We ran r²SCAN with HSE06 band edges on a Fe dopant on a Ge site in α-quartz GeO2 (remark: such peaks were too low in GaN; this method missed its lab check on levels) and found that its luminescence peak if a centre of charge -1 captures a hole radiatively is 1.93 eV.
We ran r²SCAN with HSE06 band edges on a Gd dopant on a Si site in 3C-SiC (remark: such peaks were too low in GaN; this method missed its lab check on levels) and found that its luminescence peak if a centre of charge -1 captures a hole radiatively is 0.80 eV.
We ran r²SCAN with HSE06 band edges on a Cr dopant on a Nb site in B-Nb2O5 in C2/c (remark: a charge may not be stable; such peaks were too low in GaN; this method missed its lab check on levels) and found that its luminescence peak if a centre of charge -1 captures a hole radiatively is 1.45 eV.
We ran r²SCAN with HSE06 band edges on an Al dopant on a Zr site in ZrO2 in Pca21 (remark: such peaks were too low in GaN; this method missed its lab check on levels) and found that its emission peak energy for radiative electron capture in charge state 0 is 3.12 eV.